Computed values

r2SCAN on HSE06 geometries gives an Au_Si center in beta-Si3N4 (charge -2, spin 1/2, about C1 symmetry, nucleus: N with 2 Si at 1.66 to 1.67 Å and 1 Au at 2.09 Å, 2.09 Å from the atom with the most spin) (remark: in a test radical the isotropic part was over 25% off the all-electron value) an a_iso(¹⁴N) of 55.9 MHz and a dipolar hyperfine coupling T of ¹⁴N (A∥ = A_iso + 2T) of 13.1 MHz.

PBEsol on HSE06 geometries predicts that B_Al-V_Al in 2H-AlN (charge -2, spin 1/2, about C1 symmetry, nucleus: N with 1 B at 1.59 Å and 2 Al at 1.94 to 1.95 Å, with the most spin) has an a_iso(¹⁴N) of 19.3 MHz, a dipolar hyperfine coupling T of ¹⁴N (A∥ = A_iso + 2T) of 30.4 MHz, a CQ(¹⁴N) of 3.33 MHz and a site spin magnetisation (Voronoi-cell integration) of 0.655 electrons.